Calculated properties

aluminum arsenide(110) surface (slab thickness = 16.1 Å) was studied in PBEsol, where its mean nearest-neighbor separation equals 2.449 Å, its height difference between the highest and lowest nuclei in the film equals 14.54 Å and its minimum atomic pair distance r_min equals 2.429 Å. PtNiGe2(010) surface (Pmc21, No. 26) (slab thickness = 11.9 Å) was studied in PBEsol, where its mean nearest-neighbor separation equals 2.392 Å, its height difference between the highest and lowest nuclei in the film equals 10.49 Å and its minimum atomic pair distance r_min equals 2.361 Å. cadmium tin phosphide(11-20) surface (R3m, No. 160) (slab thickness = 4.2 Å) was studied in PBE, where its mean nearest-neighbor separation equals 2.478 Å, its height difference between the highest and lowest nuclei in the film equals 2.935 Å and its minimum atomic pair distance r_min equals 2.453 Å. Within PBE, Ge2N2O(010) surface (Cmc21, No. 36) (slab thickness = 5.8 Å) is found to have a mean nearest-neighbor separation of 1.772 Å, a height difference between the highest and lowest nuclei in the film of 4.385 Å and a minimum atomic pair distance r_min of 1.736 Å. wolframite-type manganese molybdate(001) surface (slab thickness = 7.5 Å) was studied in PBE (remark: not the ground state), where its mean nearest-neighbor separation equals 1.840 Å, its height difference between the highest and lowest nuclei in the film equals 7.024 Å and its minimum atomic pair distance r_min equals 1.757 Å. fluorite-type cobalt disilicide(111) surface (slab thickness = 15.3 Å) was studied in PBEsol, where its mean nearest-neighbor separation equals 2.294 Å, its height difference between the highest and lowest nuclei in the film equals 13.64 Å and its minimum atomic pair distance r_min equals 2.273 Å. The (11-20) surface of CoNiSi2As2 (R3m) (4.1 Å film) was studied in PBE, where its mean nearest-neighbor separation equals 2.273 Å, its height difference between the highest and lowest nuclei in the film equals 3.367 Å and its minimum atomic pair distance r_min equals 2.169 Å. Within PBEsol, Mn3Ge(111) surface (Pm-3m, No. 221) (slab thickness = 6.2 Å) is found to have a mean nearest-neighbor separation of 2.478 Å, a height difference between the highest and lowest nuclei in the film of 4.449 Å and a minimum atomic pair distance r_min of 2.460 Å.